Calculated properties

At the MACE-MPA-0 (machine-learned potential) level, InGa3BP5 (R3m) shows a B_0 of 76 GPa.

At the PET-MAD-S 1.6 (machine-learned potential) level, ZrPo (P63/mmc) shows a B_0 of 78 GPa.

At the rVV10 level, TiSnTaS6 (R3) shows a B_0 of 37 GPa.

According to MACE-MPA-0 (machine-learned potential), CuInSi2O6 (R3) has a B_0 of 165 GPa.